Calculations on orthorhombic LiNaO4Te in Pmc2_1, orthorhombic with r2SCAN meta-GGA yield a total magnetic moment per atom of 0.00 μB per atom.

Calculations on orthorhombic SbSeTh in Immm, orthorhombic with r2SCAN meta-GGA yield a total magnetic moment per atom of 0.00 μB per atom.

Calculations on orthorhombic AcAgBaPd in Amm2, orthorhombic with r2SCAN meta-GGA yield a total magnetic moment per atom of 0.00 μB per atom.

Calculations on ZrNi2Pt in Cmcm with r2SCAN meta-GGA yield a total magnetic moment per atom of 0.00 μB per atom.

Calculations on tetragonal Al2SrTe4 in I422, tetragonal with r2SCAN+rVV10 yield a total magnetic moment per atom of 0.00 μB per atom.

Calculations on tetragonal Au2O5Sr2 in P4_2/m, tetragonal with r2SCAN meta-GGA yield a total magnetic moment per atom of 0.00 μB per atom.

Calculations on tetragonal Br5K2NbO in P4mm, tetragonal with r2SCAN+rVV10 yield a total magnetic moment per atom of 0.00 μB per atom.

With r2SCAN meta-GGA, we obtain for tetragonal BaLi2O7Ta2 in I4/mmm, tetragonal a total magnetic moment per atom of 0.00 μB per atom.

Calculations on LiSnAs in R3m with r2SCAN meta-GGA yield a total magnetic moment per atom of 0.00 μB per atom.

Calculations on hexagonal LiSbZn in P6_3mc, hexagonal with r2SCAN+rVV10 yield a total magnetic moment per atom of 0.00 μB per atom.

With rVV10, we obtain for TaO2(OCN) in Pc a total magnetic moment per atom of 0.00 μB per atom.

With r2SCAN+rVV10, we obtain for tetragonal CsCuIn2S4 in P-4m2, tetragonal a total magnetic moment per atom of 0.00 μB per atom.

Calculations on orthorhombic MgS2 in Pnnm, orthorhombic with r2SCAN+rVV10 yield a total magnetic moment per atom of 0.00 μB per atom.

Calculations on TcSi in P-6m2 with DFT (PBEsol) yield a total magnetic moment per atom of 0.00 μB per atom.

Calculations on orthorhombic GeSSe3SnSr in Ama2, orthorhombic with r2SCAN+rVV10 yield a total magnetic moment per atom of 0.00 μB per atom.

Calculations on rhombohedral LiNSr in R3m, rhombohedral with r2SCAN+rVV10 yield a total magnetic moment per atom of 0.00 μB per atom.

With r2SCAN+rVV10, we obtain for LuAgS2 in I41md a total magnetic moment per atom of 0.00 μB per atom.

With r2SCAN meta-GGA, we obtain for MgWB4 in Cmmm a total magnetic moment per atom of 0.00 μB per atom.

With r2SCAN meta-GGA, we obtain for monoclinic Ag3CsS2 in C2/m, monoclinic a total magnetic moment per atom of 0.00 μB per atom.

With r2SCAN meta-GGA, we obtain for tetragonal Au5In4Li5Zn6 in I-4, tetragonal a total magnetic moment per atom of 0.00 μB per atom.

With r2SCAN meta-GGA, we obtain for trigonal As2LiPd2Y in P-3m1, trigonal a total magnetic moment per atom of 0.00 μB per atom.

Calculations on Ca2WO5 in C2/c with r2SCAN meta-GGA yield a total magnetic moment per atom of 0.00 μB per atom.

With r2SCAN meta-GGA, we obtain for Sc3WC4 in Immm a total magnetic moment per atom of 0.00 μB per atom.

With r2SCAN meta-GGA, we obtain for tetragonal AsCeNZn in P4/nmm, tetragonal a total magnetic moment per atom of 0.00 μB per atom.

Calculations on monoclinic As2P3Y in P2_1/m, monoclinic with r2SCAN meta-GGA yield a total magnetic moment per atom of 0.00 μB per atom.

Calculations on TiNbTlC in P-6m2 with DFT (PBEsol) yield a total magnetic moment per atom of 0.00 μB per atom.

Calculations on monoclinic B2F7Rb in P2_1, monoclinic with r2SCAN+rVV10 yield a total magnetic moment per atom of 0.00 μB per atom.

Calculations on tetragonal Hf2In4Ti in P4/mbm, tetragonal with r2SCAN meta-GGA yield a total magnetic moment per atom of 0.00 μB per atom.

With optB86b-vdW, we obtain for tetragonal Br2Na2PbSe in I4/mmm, tetragonal a total magnetic moment per atom of 0.00 μB per atom.

Calculations on monoclinic HfO8Sn2Zr in P2, monoclinic with r2SCAN meta-GGA yield a total magnetic moment per atom of 0.00 μB per atom.

Calculations on rhombohedral Br6CdCs2Sr in R-3m, rhombohedral with r2SCAN+rVV10 yield a total magnetic moment per atom of 0.00 μB per atom.

Calculations on ε-VO(PO4) in Cc with r2SCAN+rVV10 yield a total magnetic moment per atom of 0.00 μB per atom.